crystal; space group; case; theory; remark; highest zone-center phonon [cm⁻¹]; experiment
LaPd4Zn2; I4/mmm; -; GGA-PBEsol; without LO-TO splitting; 210; -
BaMgIn3; I-4m2; -; r²SCAN; without LO-TO splitting; 192; -
AlB2-type ScB2; P6/mmm; -1.5% uniaxial strain along [0001]; r²SCAN; without LO-TO splitting; 767; -
wurtzite MgTe; -; at 3 GPa; GGA-PBEsol; without LO-TO splitting; 285; -
Ba2IrNiO6; Fm-3m; -; r²SCAN; without LO-TO splitting; 707; -
HfTiAsP; P-6m2; -; GGA-PBEsol; without LO-TO splitting; 403; -
SrWF6; P312; -; r²SCAN; without LO-TO splitting; 629; -
Cs2SCl4IBr; I4mm; -; MACE-MPA-0 (machine-learned potential); without LO-TO splitting; 294; -
In2GaAuO6; P-1; -; HSE; without LO-TO splitting; 710; -
LaInO3; P63/mmc; -3% uniaxial strain along [11-20], other dimensions held; r²SCAN; without LO-TO splitting; 653; -
NbNi2Ga; P4/mmm; -; GGA-PBEsol; without LO-TO splitting; 246; -
CaBiAsO6; P312; +1% biaxial strain in the (11-20) plane, other dimensions held; GGA-PBEsol; without LO-TO splitting; 629; -
C16 Zr2Ni; -; -; PET-OMat-S (machine-learned potential); without LO-TO splitting; 206; -
Sr3Ca5As4; C2; +3.38% shear strain between [010] and [001]; GGA-PBEsol; without LO-TO splitting; 218; -
Mg5S3SeTe; Imm2; at 2 GPa; r²SCAN; without LO-TO splitting; 393; -
Pd2In3; P-3m1; +2.4% uniaxial strain along [0001], other dimensions held; GGA-PBEsol; "doubtful: the k-mesh, or the interpolation on it, may be too coarse; without LO-TO splitting"; 171; -
Al6Si5; R-3c; -1.6% biaxial strain in the (0001) plane; GGA-PBEsol; without LO-TO splitting; 447; -
InAu2Bi; Pm; at 2 GPa; r²SCAN; without LO-TO splitting; 123; -
brookite TiO2; Pbca; +6.75% shear strain between [100] and [001]; rigid-ion Morse (force field); without LO-TO splitting; 879; unstrained TiO2 (rutile, P42/mnm): highest zone-centre phonon = 826 cm⁻¹ (Raman-active B2g mode)
MgCd3S4; P-43m; -; GGA-PBEsol; without LO-TO splitting; 331; -
ZrAu2Ga; I4/mmm; -; GGA-PBEsol; without LO-TO splitting; 175; -
Ga3AlN2Sb2; R3m; -; GGA-PBEsol; without LO-TO splitting; 647; -
MoSi2-type HfPd2; -; -; WC; without LO-TO splitting; 190; -
ZrSi4C5; I-4; -; PET-OMAD-S (machine-learned potential); without LO-TO splitting; 776; -
SrAuAs; P63/mmc; -; optB88-vdW; without LO-TO splitting; 157; -
Fr2ScInI6; Fm-3m; on the lattice of Fr2YInI6; GGA-PBEsol; without LO-TO splitting; 185; -
MnGaSi; I4/mmm; -2% biaxial strain in the (001) plane; r²SCAN; without LO-TO splitting; 489; -
LaNiAs; P63/mmc; -; SevenNet-l3i5 (machine-learned potential); without LO-TO splitting; 191; -
Sc2S; P-3m1; +1.2% uniaxial strain along [1-100]; GGA-PBEsol; without LO-TO splitting; 347; -
CsCaP; P4/nmm; -; GGA-PBEsol; without LO-TO splitting; 244; -
LiNaMoSe4; I-4; -; r2SCAN+D3(BJ); "doubtful: it relaxed to a cell whose proportions differ from the given one's by over 8%; without LO-TO splitting"; 353; -
SrCoS2O8; C2/m; on the lattice of BaCoS2O8; HSE; without LO-TO splitting; 1235; -